compound & symmetry & theory & result \\
\hline
AuBiO$_{3}$ & Cmcm, #63 & HSE06 & theoretical VBM–CBM gap 0.84 eV \\
Al$_{3}$CuNb$_{2}$ & P6$_{3}$/mmc, #194 & r2SCAN & C11 322 GPa; C12 69.2 GPa; C13 84.8 GPa; C33 342 GPa; C44 117 GPa \\
Mo$_{4}$Pr$_{2}$O$_{15}$ & P$\bar{1}$, #2 & r2SCAN & ⟨V$_{Bader}$⟩(Pr) 17.3 Å3; ⟨V$_{Bader}$⟩(Mo) 10.4 Å3; ⟨V$_{Bader}$⟩(O) 16.4 Å3 \\
La8Sb4AsSe3 & R-3m & r2SCAN+rVV10 & mean energy of the filled selenium 4p states measured from the Fermi level -4.22 eV \\